formula  system  functional  remark  barrier for the whole wall to move one step [mJ/m²]
(100)-oriented 180° domain wall in tetragonal KNbO<sub>3</sub>  -3% in-plane biaxial strain, polar axis out of plane  HSE06 on r2SCAN+rVV10 geometries  not checked against measurements; the path didn't fully converge; may not be converged with the cell's length  380.5